{"compound": "gaseous CHFClBr⁻", "system": "doublet, in loosely held pieces, anion of: bromochlorofluoromethane", "method": "ωB97X-D3(BJ)", "ZPVE [eV]": 0.486, "lowest normal-mode frequency (harmonic) [1/cm]": 47, "highest harmonic vibrational frequency [1/cm]": 3004}
{"compound": "gaseous TiCl(OMe)3⁻", "system": "doublet, anion of: chlorotrimethoxotitanium", "method": "ωB97X-D3(BJ)", "ZPVE [eV]": 3.375}
{"compound": "gaseous Si(tBu)Cl2⁺", "system": "singlet, cation of: (tert-butyl)dichlorosilicon", "method": "ωB97X-D3(BJ)", "ZPVE [eV]": 3.440}
{"compound": "gaseous AgMe⁺", "system": "doublet, cation of: methylsilver", "method": "ωB97X-D3(BJ)", "ZPVE [eV]": 0.906, "lowest normal-mode frequency (harmonic) [1/cm]": 271, "highest harmonic vibrational frequency [1/cm]": 3249}
{"compound": "gaseous SiF(NCO)", "system": "name: fluoro(isocyanato)silicon", "method": "ωB97X-D3(BJ)", "ZPVE [eV]": 0.442, "lowest normal-mode frequency (harmonic) [1/cm]": 80, "highest harmonic vibrational frequency [1/cm]": 2355}
{"compound": "gaseous AlMe(OSiMe3)⁻", "system": "singlet, anion of: methyl(trimethylsiloxo)aluminium", "method": "ωB97X-D3(BJ)", "ZPVE [eV]": 4.070}
{"compound": "gaseous SnH3(tBu)", "system": "name: (tert-butyl)trihydridotin", "method": "ωB97X-D3(BJ)", "ZPVE [eV]": 3.866}
{"compound": "gaseous Hf(OiPr)3", "system": "name: triisopropoxohafnium", "method": "ωB97X-D3(BJ)", "ZPVE [eV]": 8.019}